Computed values

According to DFT-PBEsol, LaScRhSi2 in I-4m2 has an E_form of -0.94 eV/atom. According to BLYP, MgTaIrZn in F-43m has an E_form of -0.46 eV/atom. At the MS2 level, GeHfO3 in P2_1/m (remark: doubtful: it includes the strain energy of another functional's geometry) shows an E_form of -2.66 eV/atom. According to MACE-MPA-0 (machine-learned potential), K2SrSiO4 in I-42m has an E_form of -2.43 eV/atom. At the r2SCAN+SOC level, RuZn2Ga in P63/mmc shows an E_form of -0.12 eV/atom. According to DFT-r2SCAN, Mg5CdSe6 in Cm has an E_form of -1.35 eV/atom. At the DFT-HSE06 level, CaCuSi3 in I4mm shows an E_form of -0.22 eV/atom. At the rSCAN level, Ti2MoRu in Fm-3m shows an E_form of -0.42 eV/atom. At the r2SCAN+D3(BJ) level, SnPt3S4Se2Te2 in Cm shows an E_form of -0.44 eV/atom. At the DFT-PBEsol level, VCu3 in Fm-3m shows an E_form of 0.15 eV/atom. According to AM05, Sn5Si in P-62m has an E_form of 0.15 eV/atom. At the TM level, stannite Ag2CdSnS4 shows an E_form of -0.32 eV/atom. Experiment gives Ag2CdSnS4 (phase not stated) a formation enthalpy of -383.3 kJ/mol (298 K).